| formula | space group | case | functional | quadrupole coupling eQVzz/h of ²⁷Al [MHz] | net spin on the atom (in its Voronoi cell) [electrons] |
|---|---|---|---|---|---|
| α-Al2O3 | R-3c | C on O's site next to Mg on Al's site, charge -1, spin 1, about C1 symmetry, nucleus: Al with 5 O at 1.87 to 2.01 Å and 1 C at 1.90 Å, 1.9 Å from the atom with the most spin | r2SCAN on HSE06 geometries | -13.8 | 0.007 |